Computed values

With r2SCAN meta-GGA, we obtain for the (111) facet of A15 V3Au (Au-terminated, with 3 V beneath) a work function of 4.19 eV.
With r2SCAN+U, we obtain for the (110) facet of monoclinic RbNa7Co2O6 (#12) (terminated by a half layer of Rb, with Na beneath) an outward relaxation of surface Rb atoms relative to the slab center of -0.45 Å.
With HSE06 hybrid DFT, we obtain for the (001) facet of monoclinic AsSe2 (#5) (Se-terminated, with AsSe beneath, from the bulk band edges) an EA of 3.65 eV.
Calculations on a Br_S center in pyrite-type RuS2 with r2SCAN with HSE06 band edges (remark: further charges may be stable) yield an unpaired electron count at charge +1 of 0.00 and an unpaired electron count at charge 0 of 1.
With HSE06 hybrid DFT, we obtain for rhombohedral Cu2ReCl6 (#148) a calculated bandgap in the monolayer limit of 2.26 eV.
Calculations on the (110) surface of Co3SnB (Pm-3m) (ending in half a plane of Co over CoSnB) with r2SCAN meta-GGA yield an outward relaxation of surface Co atoms relative to the slab center of -0.18 Å.
Calculations on the (001) facet of monoclinic Cu5Sn2Te7 (#5) (Cu-terminated, with Te beneath) with r2SCAN+rVV10 yield a work function of 4.64 eV.
With DD-RSH-CAM, we obtain for interstitial Zn in 15R-ZnS (R3m) a (1+/2+) CTL above the VBM of 2.85 eV, a (1+/2+) CTL below the CBM of 1.29 eV, a (0/1+) CTL above the VBM of 3.08 eV and a (0/1+) CTL below the CBM of 1.06 eV.
Calculations on a V_O center in cubic UO3 (#221) with r2SCAN with HSE06 band edges (remark: further charges may be stable; The perfect crystal gains by a distortion that a defect or a carrier set off in another calculation, so it is probably unstable at 0 K, and these numbers are for the undistorted form) yield a (1+/2+) CTL above the VBM of 1.89 eV, a (1+/2+) CTL below the CBM of 1.35 eV, a (0/1+) CTL above the VBM of 2.60 eV and a (0/1+) CTL below the CBM of 0.64 eV.
With r2SCAN+rVV10, we obtain for the (110) facet of orthorhombic SnGeSe2 (#26) (Se-terminated, with Se and SnGe beneath, from the bulk band edges) a valence band maximum below the vacuum level of 5.23 eV.
With HSE06 hybrid DFT, we obtain for the (10-10) facet of trigonal SrMg2Bi2 (#164) (terminated by a half layer of Sr, with MgBi beneath, from the bulk band edges) an EA of 2.06 eV.
With r2SCAN+rVV10, we obtain for rhombohedral Cd5SeS4 (#160) a ΔE_f of -0.77 eV per atom.